Formula & Symmetry & System & Functional & Remark & Solution energy (against bulk Nb and bulk W) [eV] \\
\hline
WN & Pm3̄m, cubic & Nb(W) & optB86b-vdW on r²SCAN geometries & not checked against measurements & -0.82 \\